First-principles data

Q: What does HSE06 on a learned potential's paths give for O migration by the vacancy mechanism in rock-salt SrO in Fm-3m (charge: -2, path: the easiest)?
A: The migration barrier is 1.59 eV.

Q: What does PBE0 give for a Ge substitutional on Y complexed with a F substitutional on O in cubic Y2O3 in Ia-3, cubic?
A: The transition level above valence band (+2/0) is 3.67 eV, the transition level above valence band (0/-1) is 5.10 eV and the transition level above valence band (-1/-2) is 5.40 eV.

Task: estimate the r²SCAN with HSE06 band edges result for a missing O atom in Y3ScO6 in Cmc21, orthorhombic (8b (0.16, 0.01, 0.27)).
Answer: transition level above valence band (+2/+1) 3.46 eV, transition level below conduction band (+2/+1) 1.93 eV, transition level above valence band (+1/0) 4.29 eV, transition level below conduction band (+1/0) 1.10 eV, transition level above valence band (0/-1) 4.82 eV and transition level below conduction band (0/-1) 0.57 eV

Q: What does r²SCAN+rVV10 give for a disordered solid solution of ZnAl0.5In1.5Te4 in I-4, tetragonal?
A: The mixing energy is 2.0 meV/atom, the interaction parameter is 0.038 eV per shared site, the density is 5.53 g/cm³ and the volume above Vegard's law is 0.0 %.

Task: estimate the r²SCAN+rVV10 with HSE06 band edges result for a missing Br atom in Hg2As3Br in C2/c, monoclinic.
Answer: transition level above valence band (+1/0) 1.45 eV and transition level below conduction band (+1/0) 0.01 eV

Task: estimate the r²SCAN with HSE06 band edges result for CaFe2O4-type BaLa2O4.
Answer: p type limit above valence band 0.91 eV

Task: estimate the hybrid DFT (HSE06) result for O on C's site next to P on Si's site in 3C-SiC in F-43m.
Answer: transition level above valence band (+3/+2) 0.31 eV, transition level below conduction band (+3/+2) 1.92 eV, transition level above valence band (+2/+1) 1.03 eV and transition level below conduction band (+2/+1) 1.20 eV

Task: estimate the DFT (r2SCAN) result for a (0001) slab of V4AlC2P in P-6m2, hexagonal (terminated by V over C and, on the other side, terminated by Al over V).
Answer: mean surface energy 2.40 J/m² and mean tensile surface stress averaged over directions 0.9 N/m

Q: What does r²SCAN with HSE06 band edges give for a missing Ir atom in IrSbAs in P21/c, monoclinic (growth conditions giving the lowest defect formation energy) (remark: further charges may be stable)?
A: The formation energy with Fermi level in mid gap is 2.94 eV.

Task: estimate the r²SCAN with HSE06 band edges result for N on O's site in YBi(PO4)2 in I-4m2 (site 8i at 0.17 0 0.66).
Answer: emission width at 300 K (electron capture at charge 0) 0.81 eV

Task: estimate the DD-RSH-CAM result for a missing S atom in CuScSb2S5 in Cmc21, orthorhombic (at (0, 0.15, 0.43), Wyckoff 4a) (remark: further charges may be stable).
Answer: transition level above valence band (+2/0) 0.96 eV and transition level below conduction band (+2/0) 0.73 eV

Task: estimate the DFT (r2SCAN) result for a (011) slab of Ba2Pt2Ag in Immm, orthorhombic (terminated by Ag over Pt).
Answer: work function 3.45 eV

Q: What does DFT (r2SCAN) give for a (101) slab of Ca2Au in Pnma, orthorhombic (terminated by CaAu over Ca)?
A: The tensile surface stress averaged over directions is 0.3 N/m.

Task: estimate the DFT (r2SCAN) result for a missing N atom complexed with an Al substitutional on B in hexagonal BN (remark: Al_B–v_N(-1) has rearranged away from the named sites).
Answer: transition level above valence band (0/-1) 3.46 eV

Q: What does hybrid DFT (HSE06) give for a substitutional Ga impurity complexed with a substitutional Al impurity in Si-I?
A: The binding energy (positive if they attract) (Al_Si(-1) + Ga_Si(-1) + 2 h⁺ → Al_Si–Ga_Si(0)) is 0.76 eV, the binding energy (positive if they attract) (Al_Si(-1) + Ga_Si(-1) + h⁺ → Al_Si–Ga_Si(-1)) is 0.28 eV and the binding energy (positive if they attract) (Al_Si(-1) + Ga_Si(-1) → Al_Si–Ga_Si(-2)) is -0.67 eV.

Task: estimate the r²SCAN with HSE06 band edges result for a F substitutional on O in Y2Mo3O12 in Pba2, orthorhombic (Wyck. 4c, x/a = 0.18, y/b = 0.37, z/c = 0.64).
Answer: unpaired electrons (charge +1) 0.00 and unpaired electrons (charge 0) 1